Calculated properties

Formula  Space group  Functional  Remark  Result
Cs₂CuCrS₄  C2/c  r2SCAN+rVV10 shifted to the HSE06 gap  -  refractive index at 589 nm for light polarized at 15° to a 2.51; principal refractive index at 589 nm (axis inclined 43° to c) 2.70; principal refractive index at 589 nm (8° from b) 2.75
Nd₄BI₃Cl₂  C2/m  r2SCAN+rVV10  -  DOS at the Fermi level (SOC included) 0.39 per eV per atom
ZrCuAg₂  Pmm2  r²SCAN  -  mean Bader effective charge QB of Zr 1.24 e; mean Bader effective charge QB of Cu -0.55 e; mean Bader effective charge QB of Ag -0.35 e
C₁₇H₁₉Co  P2₁  r2SCAN+rVV10  -  average electron effective mass 11.00 m_0
VMoO2  Pc  r2SCAN+U  -  average electron effective mass 0.15 m_0
CuNiRhO₄  Imma  HSE  -  maximum absolute local magnetic moment on Ni (atomic-sphere integration) 1.56 μB; maximum absolute local magnetic moment on Cu (atomic-sphere integration) 0.75 μB; maximum absolute local magnetic moment on Rh (atomic-sphere integration) 0.47 μB
BaBiTe₂F  P4/nmm  r2SCAN+rVV10  -  Te 5s electron count per atom (filled states) 1.8; normalized first moment of the occupied Te 5s projected density of states about the VBM -10.06 eV; Te 5p electron count per atom (filled states) 4.6; normalized first moment of the occupied Te 5p projected density of states about the VBM -1.44 eV; F 2p electron count per atom (filled states) 5.7; normalized first moment of the occupied F 2p projected density of states about the VBM -4.73 eV
La₅Ni₂Au  I4/mcm  r²SCAN  metallic, and in good metals electrons carry most of the heat  bulk/shear modulus ratio 7.15; longitudinal elastic wave velocity (vl) 2.75 km s⁻¹; transverse wave speed cT 0.94 km s⁻¹; average elastic wave velocity vm 1.07 km s⁻¹; θ_Debye 107 K; minimal lattice thermal conductivity (k_min) 0.29 W/(m K)
Sr₃Ag₂Au₉  Immm  r²SCAN  -  optical dielectric constant (real part, 633 nm) -9.1; Im(ε) at 633 nm 10
niobium tin carbide (Nb₂SnC)  C2/m  r²SCAN  -  Im ε_inter at ħω = 0.5 eV 60; Im ε_inter at ħω = 0.75 eV 39; Im ε_inter at ħω = 1 eV 36; Im ε_inter at ħω = 1.25 eV 28; Im ε_inter at ħω = 1.5 eV 19; Im ε_inter at ħω = 2 eV 15
AgZn6Al3  P-3m1  r²SCAN  -  position of the reflectivity dip 530 nm; R_min at the reflectivity dip 82 %
CuCoBr₄  I4̄  r2SCAN+U+rVV10  -  effective hole mass parallel to the ab plane 1.9 m_0; hole effective mass along the c axis 6.2 m_0
KGaZrBr6  P-31c  r2SCAN+rVV10  -  bromine electric field gradient (Vzz) 11.3 ×10²¹ V/m²; asymmetry parameter η of the Br EFG tensor 0.98; absolute value of the nuclear quadrupole coupling constant of bromine 84.7 MHz; highest-frequency Br NQR line 48.7 MHz
Sr3Zn4Si4  Immm  r²SCAN  metallic, and in good metals electrons carry most of the heat  bulk/shear modulus ratio 1.31; longitudinal elastic wave velocity (vl) 5.29 km s⁻¹; transverse wave speed cT 3.25 km s⁻¹; average elastic wave velocity vm 3.59 km s⁻¹; θ_Debye 385 K; minimal lattice thermal conductivity (k_min) 0.85 W/(m K)
SrPtSn₂Ge  I4mm  r²SCAN  -  ρ × λ (worst axis) 27.7 ×10⁻¹⁶ Ω m²
SrMgTiPt₂  I4̄m2  r²SCAN  -  optical dielectric constant (real part, 633 nm) 1.1; Im(ε) at 633 nm 16